Computed values

| compound | symmetry | case | method | remark | effective mass of electrons [mₑ] |
|---|---|---|---|---|---|
| Zn₂SnGeN₄ | #7 | - | PBE | - | 0.10 |
| SnGe₃Si₂N₈ | #6 | +1% biaxial strain in the (001) plane | PBEsol | - | 0.30 |
| BaFCl | #129 | -1.5% biaxial strain in the (100) plane | PW91 | - | 0.55 |
| LuScO₂Cl₂ | #99 | - | LDA | - | 1.79 |
| Zn2SSe | P-4m2 | +1% biaxial strain in the (001) plane | PBE | - | 0.13 |
| Ga₄TeSeS₂ | #156 | - | PBE+D3(BJ) | - | 0.13 |
| Ga₅YN₆ | #8 | - | PBEsol | - | 0.17 |
| Sr₃HfZr₂O₉ | #123 | +2% uniaxial strain along [001] | rev-vdW-DF2 | - | 0.50 |
| SnSi2O6 | C222 | - | PW91 | - | 0.71 |
| BaSr₂Ti₃O₉ | #164 | - | LDA | - | 0.54 |
| LaYSc₂O₆ | #6 | at 3 GPa | WC | - | 1.08 |
| GeSi₂O₆ | #5 | -1.5% biaxial strain in the (001) plane | vdW-DF2 | - | 0.55 |
| Al₃AsSb₂ | #156 | - | r2SCAN | - | 0.13 |
| WMoSTe₃ | #156 | +2% uniaxial strain along [11-20], other dimensions held | rev-vdW-DF2 | - | 0.57 |
| Li₆O₂ClI | #123 | - | PBE | doubtful | 0.39 |
| SrTi2GeO6 | P4/mmm | - | PBE | doubtful | 0.59 |